DFT (PBEsol) predicts that a neutral copper vacancy defect in Cu$_{2}$Pt$_{9}$Cr (space group P4/mmm) (48-atom simulation cell) has a mean outward shift of the defect site's first shell of neighbours of -0.027 Å and a largest shift of a host atom of 0.033 Å.